Simulation summary

We ran PBEsol ΔSCF on r2SCAN+rVV10 geometries on a C atom (in C4H13HfO4; bonded to 3 H and O; C-O 1.44 Å) of reacted Hf(OMe)4 (turned into C4H13HfO4 (with H from the slab, on O)) on amorphous SiO2 terminated with 2.1 OSiMe3 and 2.1 OH per nm² (coverage 0.69 per nm²) (remark: its lab check passed, but had no case like this; one small patch, and a learned potential made the glass; the surface is metastable, as it has a lower form; other products may be lower) and found that its core-level C 1s binding energy (from the vacuum level of the adsorbate-free surface, calibrated to one measured line) is 291.42 eV.